Crystal  Symmetry  System  Method  Remark  Result
NSc3Si  -  (100) film, about 9 Å thick (on the ordered crystal's own axes)  DFT-PBEsol  -  N(E) within ~0.2 eV of E_F 0.907 states/eV per atom
HfTa4Si3  I4/mcm  (101) surface, 9.0 Å film  r2SCAN+SOC  -  N(E) within ~0.2 eV of E_F 0.523 states/eV per atom
tetragonal GeRuSi  P4/nmm  (100) slab, 10.2 Å film  WC  -  N(E) within ~0.2 eV of E_F 0.368 states/eV per atom
Ni3Sr2  -  (110) film, about 9 Å thick  DFT-HSE06  -  N(E) within ~0.2 eV of E_F 0.488 states/eV per atom
tetragonal BMg2Pd2Pt4  I4/mmm  (101) slab, 4.6 Å film  DFT-PBEsol  -  N(E) within ~0.2 eV of E_F 0.763 states/eV per atom
La5YIn6  Immm  (010) surface, 7.7 Å film  MS-PBEl  -  N(E) within ~0.2 eV of E_F 0.847 states/eV per atom
AuMgSb  -  (110) film, about 11 Å thick (on the ordered crystal's own axes)  TASK  -  N(E) within ~0.2 eV of E_F 0.167 states/eV per atom
La3CoAl3Si2  P-62m  -  r2SCAN+rVV10  -  N(E) within ~0.2 eV of E_F 0.367 states/eV per atom
Ba2Pt  -  (11-20) film, about 9 Å thick, with Cu for the outermost Pt  vdW-DF3-opt2  doubtful  N(E) within ~0.2 eV of E_F 0.937 states/eV per atom
TbNi2P2  I4/mmm  (100) surface, 3.8 Å film  DFT-PBEsol  -  N(E) within ~0.2 eV of E_F 1.983 states/eV per atom; spin polarization P close to the Fermi level -73.62 %; maximum local spin moment 5.717 μB
orthorhombic Cr6PtRh5  Immm  (001) slab, 11.2 Å film  DFT-PBEsol  doubtful  N(E) within ~0.2 eV of E_F 1.204 states/eV per atom; spin polarization P close to the Fermi level 14.93 %
cubic HfMn2Nb  Fm-3m  (110) slab, 8.7 Å film  mBEEF  -  N(E) within ~0.2 eV of E_F 0.841 states/eV per atom; spin polarization P close to the Fermi level -51.23 %; maximum local spin moment 2.968 μB
FeCoNi3  Cmcm  (001) surface, 5.2 Å film  DFT-r2SCAN  -  N(E) within ~0.2 eV of E_F 0.810 states/eV per atom; spin polarization P close to the Fermi level -65.80 %; maximum local spin moment 3.290 μB
trigonal HfRu3Zr2  P-3m1  (10-10) slab, 11.8 Å film  WC  -  N(E) within ~0.2 eV of E_F 0.472 states/eV per atom
tetragonal CoSiZr  P4/nmm  (100) slab, 16.7 Å film  DFT-r2SCAN  -  N(E) within ~0.2 eV of E_F 0.690 states/eV per atom
In5P3As2  R-3m  (11-20) surface, 3.9 Å film  r2SCAN+D4  -  N(E) within ~0.2 eV of E_F 0.220 states/eV per atom